First-principles data

Compound & Space group & Case & Method & Result \\
\hline
Ga7Ta8TcF48 & P1 & - & r2SCAN & density 4.55 g/cm³; formation energy with respect to competing phases 98 meV atom⁻¹; cohesive energy of the solid 5.07 eV atom⁻¹ \\
thortveitite-type Mg$_{2}$P$_{2}$O$_{7}$ & - & - & r2SCAN+rVV10 & shear modulus of elasticity 73 GPa; modulus of elasticity 185 GPa \\
MoNiP$_{8}$ & P-31c & - & r2SCAN & bulk modulus K 145 GPa \\
CoThCl & R-3m & (0001) face & r2SCAN+rVV10 & vacuum work function 4.61 eV \\
Hg$_{4}$BeSe$_{5}$ & I-4 & (210) face, against: water & HSE06, as a correction to r2SCAN+rVV10 & HSE06 ionization potential 5.86 eV; HSE06 electron affinity 5.25 eV \\
ZrAsSe & C2/m & - & r2SCAN+rVV10 & bulk modulus K 108 GPa \\
Ti$_{5}$Se & C2/m & no spin & r2SCAN & atomic volume 16.6 Å^3/atom \\
Heusler Pd$_{2}$ZrAl & Fm-3m & (111) face & r2SCAN & vacuum work function 4.59 eV \\